Y2Sc3AlIn2N8 (space group Pmm2)
functional: PET-OMat-S (machine-learned potential)
remark: doubtful: the cell and its end members may not have kept one structure
formation energy referenced to the Pmm2 phases of Y2Sc3In3N8 and Y2Sc3Al3N8: 5.013 meV atom⁻¹